Ca2HfZrS6 [P21/c] | r2SCAN | volume per atom 22 Å^3/atom